Calculated properties

ordered Sn₀.₂Ge₀.₈Te (#8), Bi_Te center (site 5 of 5), substitution level 1/15 by DFT (PBEsol) → unit cell dimension a 7.522 Å, b-axis lattice constant 4.195 Å, unit-cell edge length c 17.31 Å, average nearest-neighbor distance at the 6-coordinate dopant site 2.957 Å, relative change in volume per atom -0.259 %
Y₃GaSi₃ (#44), neutral Vac_Si center (9-fold site), pure-element reservoirs, 35-atom supercell by r²SCAN+SOC (remark: doubtful: it includes the strain energy of another functional's geometry) → energy of formation 2.08 eV